Computed values

MACE-MPA-0 (machine-learned potential) run on hexagonal MoHfCN (P-6) finished: ΔEf = -0.48 eV atom⁻¹
HSE06 run on cubic IrTa7 (Pm-3) (remark: doubtful: it includes the strain energy of another functional's geometry) finished: ΔEf = -0.31 eV atom⁻¹
HSE06 run on cubic AlCu4Sc (F-43m) finished: ΔEf = -0.30 eV atom⁻¹
LDA run on NaCl-type HgO (remark: doubtful: it includes the strain energy of another functional's geometry) finished: ΔEf = -0.39 eV atom⁻¹; vs experiment: HgO (red, Pnma): formation enthalpy = -90.71 kJ/mol (298 K)
MS-B86bl run on rhombohedral C9Si (R3m) (remark: doubtful: it includes the strain energy of another functional's geometry) finished: ΔEf = 0.30 eV atom⁻¹
AM05 run on rhombohedral HgCd2Mg2Te5 (R3m) finished: ΔEf = -0.50 eV atom⁻¹
r2SCAN run on rhombohedral Pb4SSeTe2 (R3m) finished: ΔEf = -0.58 eV atom⁻¹
r2SCAN run on rhombohedral ZnPb6STe6 (R3m) finished: ΔEf = -0.47 eV atom⁻¹
LDA run on trigonal Mo3STe5 (P3m1) finished: ΔEf = -0.19 eV atom⁻¹
MACE-MPA-0 (machine-learned potential) run on rhombohedral AuMg2Ba (R3m) finished: ΔEf = -0.39 eV atom⁻¹
PBEsol run on monoclinic GaSc2Y3N6 (C2/m) finished: ΔEf = -1.53 eV atom⁻¹
r2SCAN+rVV10 run on triclinic PtSe6Br2 (P-1) finished: ΔEf = -0.22 eV atom⁻¹
SCAN+rVV10 run on Hf4ZrS9Te (P3m1) (remark: doubtful: it includes the strain energy of another functional's geometry) finished: ΔEf = -1.73 eV atom⁻¹
r2SCAN run on cubic Co3Ni (Pm-3m) finished: ΔEf = -0.03 eV atom⁻¹
OFR2 run on Au3InBi2 (I4/mmm) finished: ΔEf = -0.06 eV atom⁻¹
PBEsol run on tetragonal SnCd2SiP4 (I-42m) finished: ΔEf = -0.11 eV atom⁻¹
r2SCAN+D3(BJ)-ATM run on monoclinic Ca3Sr5N4Se (Cm) finished: ΔEf = -1.00 eV atom⁻¹
rev-vdW-DF2 run on tetragonal Al2CuPd (P4/mmm) finished: ΔEf = -0.51 eV atom⁻¹
PBEsol+D3(BJ) run on AgSn (Amm2) (remark: doubtful: it includes the strain energy of another functional's geometry) finished: ΔEf = 0.07 eV atom⁻¹
LDA run on trigonal GaZn2Y3 (P-3m1) finished: ΔEf = -0.47 eV atom⁻¹
LDA run on ScInNb2O8 (P2) finished: ΔEf = -3.06 eV atom⁻¹
LDA run on Ga4NP3 (P3m1) finished: ΔEf = -0.28 eV atom⁻¹
SevenNet-l3i5 (machine-learned potential) run on LaPdAs (I41md) finished: ΔEf = -1.26 eV atom⁻¹
optPBE-vdW run on orthorhombic RuGe2 (Pnnm) finished: ΔEf = -0.03 eV atom⁻¹